Simulation summary

compound  case  theory  remark  result
Bi_6 cluster on W(110) with a 1/2 ML (2×1) O overlayer in threefold hollows  most stable three-dimensional or standing geometry  r2SCAN+rVV10  -  closest Bi···Bi contact within the cluster 3.01 Å; shortest interatomic distance to W in the surface 2.80 Å; net Bader charge of the cluster 0.47 e; net spin magnetization of the cluster by Hirshfeld partitioning 0.0 μ_B; binding energy of the cluster to the surface, relative to the free cluster in the same frozen geometry (positive if bound) 9.49 eV
6-atom Bi cluster on H-terminated Ru(0001), H in fcc sites at full monolayer coverage  most stable flat-lying geometry  r2SCAN+rVV10  the flat form may be barely stable, or a saddle  closest Bi···Bi contact within the cluster 3.14 Å; shortest interatomic distance to H in the surface 2.26 Å; net Bader charge of the cluster 1.57 e; net spin magnetization of the cluster by Hirshfeld partitioning 0.0 μ_B; binding energy of the cluster to the surface, relative to the free cluster in the same frozen geometry (positive if bound) 7.99 eV